DFT results

According to r2SCAN, a carbon interstitial adjacent to a titanium atom occupying a silicon lattice site (Cᵢ–Ti(Si)) in 4H-SiC (No. 186) (4H polytype, charge 0, Cs symmetry, local vibrational mode: the 2nd highest of 3, an asymmetric Si-C-Ti stretch) (remark: may lie within the host's longitudinal optical band) has an isotope shift of the harmonic wavenumber (¹³C in place of ¹²C at the defect's C) of -17.6 cm-1. According to r2SCAN, an interstitial hydrogen atom adjacent to a zirconium atom occupying a hafnium lattice site (Hᵢ–Zr(Hf)) in monoclinic HfO₂ (No. 14) (charge -1, C1 symmetry, local vibrational mode: the 2nd highest of 3) has an isotope shift of the harmonic wavenumber (D in place of the defect's H) of -395.4 cm-1 and a harmonic H/D wavenumber ratio (D in place of the defect's H) of 1.394. According to r2SCAN, substitutional sulfur adjacent to substitutional carbon (SSi–CSi) in Si (charge 0, C3v symmetry, local vibrational mode: the only one, 2-fold degenerate) has an isotope shift of the harmonic wavenumber (¹³C in place of ¹²C at the defect's C) of -24.9 cm-1.